Formula & Symmetry & Functional & K$_{0}$ [GPa] \\
\hline
BaMgAlSn$_{2}$ & I-4m2 & DFT-r2SCAN & 42 \\
Ba2Mn2OSe2F2 & I4/mmm & DFT-r2SCAN & 65 \\
C$_{17}$H$_{11}$ClO$_{2}$ & P2$_{1}$ & r²SCAN+rVV10 & 12 \\
Sr3Sn2As4 & C2/c & r²SCAN+rVV10 & 43 \\
Zr2CoZn & P4/mmm & DFT-r2SCAN & 122 \\
hexagonal Y(OH)3 & P63/m & DFT-r2SCAN & 82 \\
BaMgZnV$_{2}$O$_{8}$ & Iba2 & DFT-r2SCAN & 96 \\
TiTaSi2Sb2 & P4mm & DFT-r2SCAN & 131 \\
GaTi$_{2}$V$_{2}$S$_{8}$ & Imm2 & DFT-r2SCAN & 71 \\
Ba2Fe2OSe2F2 & I4/mmm & DFT-r2SCAN & 69 \\
Sc$_{4}$Pd$_{2}$CuAg & R-3m & DFT-r2SCAN & 107 \\
La$_{5}$AgAl$_{4}$ & P4/mmm & DFT-r2SCAN & 51 \\
Sc$_{2}$PtAuGe$_{2}$ & P3m1 & DFT-r2SCAN & 125 \\
MgTa4Pt5 & P4/mmm & DFT-r2SCAN & 226 \\
SrCa(SO$_{4}$)$_{2}$ & P-3m1 & DFT-r2SCAN & 64 \\
W$_{2}$IrB$_{2}$ & P4/mbm & DFT-r2SCAN & 358 \\